DFT results

| Compound | System | Theory | Remark | Result |
|---|---|---|---|---|
| amorphous InGaZnO4 quenched at 3 K/ps | Ga atom (bonded to 4 O; 3.60 Å from the defect) at interstitial H (charge -1; as a hydroxyl; nearest metals Ga at 2.3 Å, Zn at 2.5 Å, Zn at 2.6 Å, In at 3.0 Å and Zn at 3.1 Å) | LAK on r2SCAN geometries | such values missed their lab check; a learned potential made the glass; it may ionize in a larger cell; metals trap two of the electrons, and in HSE06 such forms are almost never as stable as charge +1 | nuclear quadrupole coupling constant C_Q of ⁷¹Ga 20.2 MHz |
| amorphous phase of In-Ga-Zn-O with 3:1:2 cation stoichiometry | Ga atom (bonded to 4 O; to 5 O without the defect; 2.21 Å from the defect) at an O vacancy (charge 0; the missing O was bonded to 1 In, 2 Ga and 1 Zn; nearest metals In at 1.7 Å, Ga at 2.0 Å, Zn at 2.1 Å, Ga at 2.2 Å and In at 3.7 Å) | HSE06 on r2SCAN geometries | such values missed their lab check; a learned potential made the glass; it may ionize in a larger cell; the sign means little, as η is near 1 | nuclear quadrupole coupling constant C_Q of ⁷¹Ga -19.9 MHz |
| amorphous phase of In-Ga-Zn-O with 1:2:1 cation stoichiometry | Ga atom (bonded to 4 O at 1.81 to 1.87 Å), pristine, quenched model 3 | DFT (r2SCAN) | such values missed their lab check; a learned potential made the glass | nuclear quadrupole coupling constant C_Q of ⁷¹Ga 20.1 MHz; electric-field-gradient (EFG) asymmetry η 0.71 |
| amorphous phase of In-Ga-Zn-O with 1:3:2 cation stoichiometry | Ga atom (bonded to 4 O; 3.58 Å from the defect) at an O vacancy holding two H (charge 0; as two H on metals; the missing O was bonded to 2 Ga and 1 Zn; nearest metals Ga at 1.7 Å, Zn at 2.0 Å, Ga at 2.0 Å, Ga at 3.1 Å and In at 3.4 Å) | HSE06 on r2SCAN geometries | such values missed their lab check; a learned potential made the glass | nuclear quadrupole coupling constant C_Q of ⁷¹Ga 16.3 MHz |
| amorphous In-Ga-Zn oxide (In:Ga:Zn = 1:4:1) | Ga atom (bonded to 5 O; 3.69 Å from the defect) at interstitial H (charge +1; as a hydroxyl; nearest metals Ga at 2.4 Å, Ga at 2.6 Å, In at 2.6 Å, Ga at 2.8 Å and Ga at 2.9 Å) | DFT (r2SCAN) | such values missed their lab check; a learned potential made the glass; includes a lasting rearrangement of the glass | nuclear quadrupole coupling constant C_Q of ⁷¹Ga -20.8 MHz; electric-field-gradient (EFG) asymmetry η 0.71 |
| Ga2O3 in the amorphous phase | Ga atom (neighbours O at 1.89, 1.92, 1.98, 2.00 and 2.01 Å; nearest metal Ga at 2.93 Å; 3.21 Å from the defect) at interstitial H (charge +1; as a hydroxyl; nearest metals Ga at 2.4 Å, Ga at 2.5 Å, Ga at 2.6 Å, Ga at 2.7 Å and Ga at 3.2 Å) | LAK on r2SCAN geometries | such values missed their lab check; a learned potential made the glass; the sign means little, as η is near 1 | nuclear quadrupole coupling constant C_Q of ⁷¹Ga 10.0 MHz; electric-field-gradient (EFG) asymmetry η 0.89 |